Calculated properties

- hydroxylated monoclinic HfO2(001), with 7.6 bridging OH per nm², surface O atom (bonded to 2 Hf, and to B of the adsorbate; accepting an H bond from O; 0.1 Å below the adsorbate-free surface's top heavy atom) beside intact adsorbed BF3, coverage 0.95 per nm²: r²SCAN ΔSCF on r²SCAN+rVV10 geometries (remark: its lab check passed, but had no case like this) core-level O 1s binding energy (from the vacuum level of the adsorbate-free surface, calibrated to one measured line) 536.38 eV, core-level O 1s binding-energy shift (relative to the substrate's own line) 1.08 eV, initial-state part of the O 1s shift (relative to the substrate's own line) 0.27 eV, final-state (screening) part of the O 1s shift (relative to the substrate's own line) 0.81 eV